1. Ca5Au2 (P-1), Hf substituting for Ca (3-fold site), 1 in 20: PBEsol substitution energy 1.6 eV
2. Fe4Mn3 (C2/m): MEAM (force field) K0 148 GPa
3. Ti3HfC2N2 (R-3m): r²SCAN lattice parameter along the a axis 3.090 angstrom, lattice constant c 30.20 angstrom
4. Ta2NbP (Cmcm): PET-OMAD-S (machine-learned potential) Hill-averaged shear modulus GH 84.31 GPa, VRH-averaged elastic modulus E 221.5 GPa, ν_VRH 0.314, longitudinal sound speed in the polycrystalline material 4.985 km s⁻¹, transverse elastic wave velocity in the polycrystal 2.597 km s⁻¹, Debye temperature (elastic) 342.4 K
5. SnSi5C6 (Cm): LDA calculated largest energy gap near the Fermi level 1.924 eV, calculated electronic gap between occupied and empty levels 1.924 eV
6. Fe (iron) (R-3m), (0001) surface, t_film = 13.5 Å: LDA (remark: doubtful: it includes the strain energy of another functional's geometry) surface energy γ 3.3 J m⁻² [expt.: Fe (bcc, Im-3m): mean surface energy 2.1 J/m²]
7. Y2C3N6 (C2/m), As incorporated on the C sublattice (site 2 of 2), 1/9 substitution: r²SCAN+rVV10 M_tot per cell 1 μ_B, largest single-site spin moment (m_max) 0.266 μ_B
8. (110) Al2Ca4N surface (I41/amd), t_film = 6.8 Å: PBEsol work function Φ 2.8 eV
9. (10-10) CuMg5 surface (P-62m), t_film = 4.6 Å: TM calculated band gap Eg 0.0 eV
10. B11 AgTi: PBEsol+DMFT largest long-lived d-shell local moment in the paramagnetic state 0.038 μ_B, max. d-shell μ_inst 1.671 μ_B
11. GaIn3P2Sb2 (Amm2): PBEsol transverse elastic wave velocity in the polycrystal 2.253 km s⁻¹, Debye temperature (elastic) 245.4 K
12. ε-FeSi-type nickel monosilicide, Pd incorporated on the Si sublattice, 1/16 substitution: MS-PBEl (remark: doubtful: it includes the strain energy of another functional's geometry) substitution energy -1.6 eV
13. CuSiF6 (cupric hexafluorosilicate) (P-1): SevenNet-l3i5 (machine-learned potential) Hill-averaged shear modulus GH 27.64 GPa, VRH-averaged elastic modulus E 66.86 GPa, ν_VRH 0.209
14. NiZnAs (P4/nmm), neutral Ni interstitial, 24-atom cell, from the pure elements: PET-OMat-S (machine-learned potential) ΔEf 0.4 eV
15. LiLa2ReO6 (P21/c), (010) surface, 5.7 Å film: PBEsol surface energy γ 1.1 J m⁻²
16. SbSe2 (R-3m): PET-OMat-S (machine-learned potential) (remark: doubtful: it includes the strain energy of another functional's geometry) E_f -0.1 eV per atom
17. Ni7Au2 (P-31m): PBEsol DOS within ~0.4 eV of EF 1.472 states/eV per atom, spin polarization near EF -63.55 %, largest single-site spin moment (m_max) 0.655 μ_B
18. SrGaN (P4/nmm), (100) surface, 5.7 Å film: r²SCAN mean nearest-neighbour (NN) spacing 2.045 angstrom, distance between the top and bottom atomic planes of the slab 4.237 angstrom, separation of the closest pair of atoms 1.796 angstrom
19. CoBaS2O8 (R-3), neutral Co vacancy, supercell of 48 atoms: r²SCAN avg. 1NN radial relaxation around the defect (+ outward, − inward) 0.095 angstrom, maximum host-atom displacement 0.130 angstrom
20. ZnTe (zinc telluride) (R-3m), sheet, 3-layer slab: rVV10 cleavage energy Ecl 0.4 J m⁻²
21. (0001) InPd3 surface (P63/mmc), t_film = 9.1 Å: HSE06 (remark: doubtful) DOS within ~0.2 eV of EF 0.444 states/eV per atom
22. W4Ge3Si5 (Amm2): MS-B86bl E_f -0.2 eV per atom
23. (101) Co5Si surface (P4/mmm), t_film = 5.0 Å: PBEsol+DMFT largest long-lived d-shell local moment in the paramagnetic state 1.408 μ_B, max. d-shell μ_inst 1.811 μ_B, mass enhancement factor 3.064
24. Sn3CoIr2Sc3 (P-62m): r²SCAN lattice parameter along the a axis 7.561 angstrom, lattice constant c 3.279 angstrom
25. Ga5PAs2Sb2 (I-4m2), neutral Sb-on-As antisite, supercell of 30 atoms: r²SCAN avg. 1NN radial relaxation around the defect (+ outward, − inward) 0.130 angstrom, maximum host-atom displacement 0.145 angstrom
26. BaAu2GaSi (P4/nmm): MS-PBEl DOS within ~0.2 eV of EF 0.434 states/eV per atom
27. Cu4Pt5 (I4/mmm): r²SCAN-L DOS within ~0.2 eV of EF 0.882 states/eV per atom
28. fluorite-type PtSn2 (Fm-3m), Ca substituting for Pt, 1 in 8: r²SCAN+D3(BJ)-ATM (remark: doubtful) substitution energy 2.6 eV
29. (100) Al2Ru surface (Fddd), t_film = 8.2 Å: SCAN work function Φ 4.7 eV
30. ZrAgScS4 (Imma), O incorporated on the S sublattice (next to 1 Ag, 2 Sc and 1 Zr), 1/16 substitution: HSE03 calculated largest energy gap near the Fermi level 1.295 eV, calculated electronic gap between occupied and empty levels 1.295 eV
31. GaIn8Ca2 (Cmmm), Sn incorporated on the In sublattice (site 3 of 3), 1/24 substitution: N12 DOS within ~0.4 eV of EF 0.463 states/eV per atom
32. Chevrel-phase BiMo6Se8, S incorporated on the Se sublattice (4-fold site), 1/16 substitution: LDA (remark: doubtful: the cells may differ in a second way, such as a distortion that only some of them made, so their differences needn't come from the stated change) DOS within ~0.4 eV of EF 0.407 states/eV per atom